Calculated properties

With r2SCAN meta-GGA, we obtain for InAlP2:Si (space group P-4m2) with Si substituting 1.56% of P, [Si_P] = 3.4×10²⁰ cm⁻³ (ordered alloy, periodically repeated neutral dopants, lattice constants fixed at the undoped r2SCAN values) (remark: not checked against measurements) a mean linear lattice strain if the cell were freed of 0.064 %, a lattice strain along c if the cell were freed of 0.224 %, a lattice strain perpendicular to c if the cell were freed of -0.016 %, a linear lattice strain per dopant density of 1.89 Å³ and a calculated change in the band gap from the dopants' lattice strain alone of -0.005 eV.
Calculations on R3m-structured InGaZnO4 with 7.7×10²⁰ Pb atoms per cubic centimeter in place of 6.25% of its In atoms (crystal with layered Ga/Zn ordering, ordered array of neutral dopants, undoped r2SCAN cell) with r2SCAN meta-GGA (remark: not checked against measurements) yield a mean linear lattice strain if the cell were freed of 0.186 %, a lattice strain along c if the cell were freed of 0.076 %, a lattice strain perpendicular to c if the cell were freed of 0.241 %, a linear lattice strain per dopant density of 2.43 Å³ and a calculated change in the band gap from the dopants' lattice strain alone of -0.019 eV.
With r2SCAN meta-GGA, we obtain for 3.0×10²¹ cm⁻³ V-doped SiC (polytype 4H, P63mc, Si-site dopant fraction 6.25%) (periodic array of neutral dopants, site beside 4 C (quasi-cubic), at the undoped r2SCAN lattice) (remark: not checked against measurements) a mean linear lattice strain if the cell were freed of 0.387 %, a lattice strain along c if the cell were freed of 0.336 %, a lattice strain perpendicular to c if the cell were freed of 0.412 %, a linear lattice strain per dopant density of 1.28 Å³ and a calculated change in the band gap from the dopants' lattice strain alone of 0.005 eV.
With r²SCAN+rVV10, we obtain for 2H-MoS2 (P63/mmc) with W on 4.17% of the Mo sites (7.7×10²⁰ cm⁻³) (bulk layered crystal, periodic array of neutral dopants, at the undoped r2SCAN+rVV10 lattice) (remark: not checked against measurements) a mean linear lattice strain if the cell were freed of 0.004 %, a lattice strain along c if the cell were freed of 0.008 %, a lattice strain perpendicular to c if the cell were freed of 0.002 %, a linear lattice strain per dopant density of 0.05 Å³ and a calculated change in the band gap from the dopants' lattice strain alone of 0.000 eV.